Computed values

A Si atom (bonded to 3 O at 1.64 to 1.65 Å and 1 Si at 2.42 Å; 1.5 Å from the defect's centre; 1.3 Å into the amorphous SiO2 from the interface) at an O vacancy (charge 0; 2.6 Å into the amorphous SiO2 from the interface) in a stack of SiO2 on Si(001) under 1.5% biaxial tension was studied in HSE06 ΔSCF (remark: atoms' shifts narrowly missed their lab check; one small model of the interface; the frozen core made Si's shifts 12% too large in test molecules; includes this model's interface dipole), where its binding-energy shift of the Si 2p photoemission line from its mean position in the defect-free Si interior equals 3.12 eV.

Within r2SCAN ΔSCF on HSE06 geometries, a Si atom (bonded to 1 F at 1.59 Å and 3 C at 1.86 to 1.87 Å; bonded to the added F; 0.3 Å into the 4H-SiC from the interface) at a Si dangling bond (backed by three C) with added F (charge 0; 0.5 Å into the amorphous SiO2 from the interface) in a stack of SiO₂/4H-SiC(11̄00) interface (remark: atoms' shifts narrowly missed their lab check; one small model of the interface; the frozen core made Si's shifts 12% too large in test molecules) is found to have a Si 2p BE shift (reference: mean peak position inside defect-free 4H-SiC) of 0.84 eV.